DFT results

4H-SiC, iron on the carbon site (FeC), 4H structure, C(k) site, net charge +2, spin 2S = 2, Fe off-center after relaxation, free-carrier scattering omitted, 1E20 defects/cc
functional: HSE06 (partly with r²SCAN force constants) + T-matrix and Boltzmann transport
remark: the same calculation in r2SCAN missed its lab check on dopants that give free carriers; the defect's scattering is probably a little low; leaves out scattering by the defect's spin or reorientation; may not be converged in the phonon mesh; from a small supercell, whose images affect the defect strongly
phonon thermal conductivity normal to the c-axis at room temperature: 170 W/(m K)
lattice thermal conductivity along the c axis at room temperature: 153 W/(m K)

alpha-Al$_{2}$O$_{3}$, lanthanum on the aluminum site (LaAl), charge state 0, optimized geometry with off-center La, 1E20 defects/cc, directional average
functional: r²SCAN + T-matrix and Boltzmann transport
remark: this method missed its lab check; may not be converged in the phonon mesh
κ$_{lat}$ at room temperature with the defects modeled as pure mass disorder: 29.3 W/(m K)
κ$_{L}$ (300 K, defect IFC perturbation only): 32.3 W/(m K)

cubic C (space group No. 227), substitutional iodine atom (IC), N$_{defect}$ = 1e20 cm^-3, charge state +1, free-carrier scattering omitted
functional: HSE06 (partly with r²SCAN force constants) + T-matrix and Boltzmann transport
remark: the same calculation in r2SCAN missed its lab check on dopants that give free carriers; from a small supercell, whose images affect the defect strongly; the force constants are rough
κ$_{lat}$ at room temperature with boundary scattering (L = 20 nm): 58.2 W/(m K)
κ$_{lat}$ at room temperature with boundary scattering (L = 100 nm): 138 W/(m K)
κ$_{lat}$ at room temperature with boundary scattering (L = 1000 nm): 219 W/(m K)